DFT results

- PdTi in P4/mmm, In_Pd center, 1 in 16: r2SCAN meta-GGA length of lattice vector a 2.818 Å, lattice parameter c 3.904 Å, mean dopant–neighbour distance over the 12 closest atoms 2.853 Å, relative change in volume per atom 1.292 %
- beta-Mg₂Si, Zr_Mg center, 1 in 32: r2SCAN meta-GGA length of lattice vector a 6.342 Å, relative change in volume per atom 0.183 %
- GeS2 in Fdd2, Co substituting for Ge (site 1 of 2), 1 in 12: r2SCAN meta-GGA length of lattice vector a 11.81 Å, unit-cell parameter b 22.77 Å, lattice parameter c 7.016 Å, mean dopant–neighbour distance over the 4 closest atoms 2.163 Å, relative change in volume per atom -6.259 %
- TiO2-II in Pbcn, Co substituting for Ti, 6.25% Co: r2SCAN meta-GGA (remark: doubtful: the run may have ended in a false, metastable or unconverged electronic or spin state) length of lattice vector a 4.540 Å, unit-cell parameter b 5.516 Å, lattice parameter c 4.890 Å, mean dopant–neighbour distance over the 6 closest atoms 1.969 Å, relative change in volume per atom -0.146 %
- beta-ZrSi, Ti_Zr center, 1 in 12: r2SCAN meta-GGA length of lattice vector a 3.753 Å, unit-cell parameter b 9.904 Å, lattice parameter c 3.746 Å, mean dopant–neighbour distance over the 7 closest atoms 2.733 Å, relative change in volume per atom -1.206 %
- SiGe in P21/m, As substituting for Ge (next to 1 Ge and 3 Si), 12.5% As: r2SCAN meta-GGA length of lattice vector a 5.551 Å, unit-cell parameter b 3.932 Å, lattice parameter c 7.827 Å, mean dopant–neighbour distance over the 4 closest atoms 2.461 Å, relative change in volume per atom 0.064 %
- Cu₂YO₄ in C2/c, Ni_Cu center, 1 in 8: r2SCAN meta-GGA length of lattice vector a 7.897 Å, unit-cell parameter b 9.539 Å, lattice parameter c 5.591 Å, mean dopant–neighbour distance over the 4 closest atoms 1.851 Å, relative change in volume per atom -0.413 %
- Nb₂Si in I4/mcm: r2SCAN meta-GGA length of lattice vector a 6.185 Å, lattice parameter c 5.113 Å, density 7.264 g/cm^3, mean NN distance 2.614 Å, minimum atomic pair distance r_min 2.557 Å
- Cd₃Ag₃Mg₂ in P6̄m2: r2SCAN meta-GGA length of lattice vector a 6.042 Å, lattice parameter c 4.793 Å
- Nb₅Si₃ in Fmmm: r2SCAN meta-GGA length of lattice vector a 9.310 Å, unit-cell parameter b 9.312 Å, lattice parameter c 11.89 Å
- MoO3-II in P21/m, Bi substituting for Mo, 12.5% Bi: r²SCAN+rVV10 length of lattice vector a 3.897 Å, unit-cell parameter b 3.728 Å, lattice parameter c 7.107 Å, mean dopant–neighbour distance over the 4 closest atoms 2.043 Å, relative change in volume per atom 1.423 %
- IrCa₄O₆ in R3̄c, Fe_Ir center, 1 in 4: r2SCAN meta-GGA length of lattice vector a 9.279 Å, lattice parameter c 11.11 Å, mean dopant–neighbour distance over the 6 closest atoms 1.916 Å, relative change in volume per atom -1.209 %
- W₄STe₇ in Cm, Cl_Te center (site 2 of 7), 1 in 14: r²SCAN+rVV10 length of lattice vector a 28.90 Å, unit-cell parameter b 3.460 Å, lattice parameter c 6.025 Å, mean dopant–neighbour distance over the 3 closest atoms 2.519 Å, relative change in volume per atom -1.055 %
- GaZn₂CaSi in I4̄m2: r2SCAN meta-GGA length of lattice vector a 4.059 Å, lattice parameter c 11.06 Å, density 4.893 g/cm^3, mean NN distance 2.618 Å, minimum atomic pair distance r_min 2.434 Å
- CoEu₂S₂Te₂O₁₄ in P1̄, Se_O center (site 7 of 7), 1 in 28: DFT (PBEsol) length of lattice vector a 5.378 Å, unit-cell parameter b 7.849 Å, lattice parameter c 8.147 Å, mean separation between the doped site and its nearest neighbour (NN) 2.124 Å, relative change in volume per atom 3.767 %
- 2H-NiBaO₃ in P6₃/mmc, Rh_Ni center, 1 in 6: r2SCAN meta-GGA length of lattice vector a 5.665 Å, lattice parameter c 4.836 Å, mean dopant–neighbour distance over the 6 closest atoms 1.990 Å, relative change in volume per atom 1.746 %
- BaAs₂ in Pc, Pb_As center (site 4 of 6), 1 in 24: r2SCAN meta-GGA length of lattice vector a 6.620 Å, unit-cell parameter b 12.92 Å, lattice parameter c 8.185 Å, mean dopant–neighbour distance over the 2 closest atoms 2.717 Å, relative change in volume per atom 1.944 %
- NbTaSnO₆ in Cm: HSE06 hybrid DFT length of lattice vector a 9.948 Å, unit-cell parameter b 3.839 Å, lattice parameter c 7.706 Å
- AgRh₃Sr₂Sb₄ in P4̄m2, Ru_Rh center (4-fold site), 8.33% Ru: r2SCAN meta-GGA length of lattice vector a 4.654 Å, lattice parameter c 10.58 Å, mean dopant–neighbour distance over the 4 closest atoms 2.708 Å, relative change in volume per atom -0.015 %
- AlIn₄As₂Sb₃ in Imm2: r2SCAN meta-GGA length of lattice vector a 4.447 Å, unit-cell parameter b 4.466 Å, lattice parameter c 31.40 Å, density 5.334 g/cm^3, mean NN distance 2.702 Å, minimum atomic pair distance r_min 2.554 Å
- HfBa₂OS₃ in Immm, As_S center (next to 1 Hf), 1 in 15: r2SCAN meta-GGA length of lattice vector a 4.135 Å, unit-cell parameter b 5.060 Å, lattice parameter c 16.38 Å, mean separation between the doped site and its nearest neighbour (NN) 2.737 Å, relative change in volume per atom 0.927 %
- Sc2W2C3 in P-1, Ta substituting for W, 1 in 10: r2SCAN meta-GGA length of lattice vector a 3.188 Å, unit-cell parameter b 5.457 Å, lattice parameter c 5.703 Å, mean dopant–neighbour distance over the 4 closest atoms 2.133 Å, relative change in volume per atom 0.328 %
- W₃NbS₇Se in Cm: r²SCAN+D3(BJ) length of lattice vector a 25.31 Å, unit-cell parameter b 3.227 Å, lattice parameter c 5.594 Å
- Ba₄SbBr₅ in C2/m, Cl_Br center (3-fold site), 1 in 15: r2SCAN meta-GGA length of lattice vector a 19.74 Å, unit-cell parameter b 4.981 Å, lattice parameter c 8.552 Å, mean dopant–neighbour distance over the 3 closest atoms 3.065 Å, relative change in volume per atom -0.391 %
- In6AlAs2Sb5 in Cm: r2SCAN meta-GGA length of lattice vector a 7.813 Å, unit-cell parameter b 4.511 Å, lattice parameter c 25.88 Å
- Ga₄As₃Sb in I4̄2m, Si_Ga center, 1 in 20: r2SCAN meta-GGA length of lattice vector a 5.798 Å, lattice parameter c 11.57 Å, mean dopant–neighbour distance over the 4 closest atoms 2.460 Å, relative change in volume per atom 0.511 %
- HgZn5S3Se3 in Pmm2, Cl substituting for S (site 2 of 3), 1 in 6: r2SCAN meta-GGA length of lattice vector a 3.981 Å, unit-cell parameter b 3.995 Å, lattice parameter c 17.21 Å, mean dopant–neighbour distance over the 4 closest atoms 2.596 Å, relative change in volume per atom 3.219 %
- ZrHfCS in R3m: r2SCAN meta-GGA length of lattice vector a 3.387 Å, lattice parameter c 18.33 Å
- LiNbO3-type ZnGeO₃ in R3c, Bi_Zn center, 1 in 8: r2SCAN meta-GGA length of lattice vector a 5.108 Å, lattice parameter c 13.19 Å, mean dopant–neighbour distance over the 3 closest atoms 2.235 Å, relative change in volume per atom 4.764 %
- rhombohedral perovskite AlLaO₃, Nb_La center, 1 in 8: DFT (PBEsol) length of lattice vector a 5.343 Å, lattice parameter c 13.05 Å, relative change in volume per atom -0.326 %
- GaCuNiSr in R3m: r2SCAN meta-GGA length of lattice vector a 4.194 Å, lattice parameter c 15.75 Å
- Cu3Si in C2/m, In substituting for Si, 1 in 8: r2SCAN meta-GGA length of lattice vector a 5.135 Å, unit-cell parameter b 5.129 Å, lattice parameter c 7.653 Å, mean dopant–neighbour distance over the 12 closest atoms 2.652 Å, relative change in volume per atom 2.287 %